Compound & Symmetry & System & Theory & Electron effective mass [m0] \\
\hline
Ge1 O7 Si1 Y2 & Cm & +1% uniaxial strain along [001] & WC & 0.47 \\
Ga5P2As3 & I-4m2 & - & DFT (LDA) & 0.07 \\
Y2O2Te & I4/mmm & - & DFT-PBEsol & 1.97 \\
cubic calcium zirconium trioxide & - & - & DFT-PBEsol & 0.50 \\
MgHg3Ge2Se8 & C2 & +0.8% biaxial strain in the (001) plane & PBEsol+D3(BJ) & 0.06 \\
lithium scandium oxide & I4₁/amd & - & LDA (VWN) & 0.67 \\
ordered Sc₀.₅Al₀.₅N & R3̄m & - & DFT-PBEsol & 0.35 \\
ordered Ge₀.₁₂₅Si₀.₈₇₅C & P3m1 & - & GFN1-xTB (tight binding) & 0.55 \\